Computed values

| Formula | Symmetry | Theory | ΔH_f [eV per atom] |
|---|---|---|---|
| tetragonal NiCu₄ | I4/m | r²SCAN+rVV10 | 0.02 |
| orthorhombic La₂PdAs | Cmcm | PET-OMat-S (machine-learned potential) | -1.15 |